- hydrogen interstitial (H_i) in amorphous In-W oxide with In:W = 14:1, 156-atom sample no. 5, Fermi level at the conduction band minimum, against ½H2: HSE (remark: a learned potential made the glass; not checked against measurements) formation energy at the most stable site (charge +1) -1.55 eV, formation energy at the most stable site (charge -1, counting only the hydride at -1) 1.00 eV, formation energy at the most stable site (charge -1, as a hydroxyl beside two trapped electrons) 0.15 eV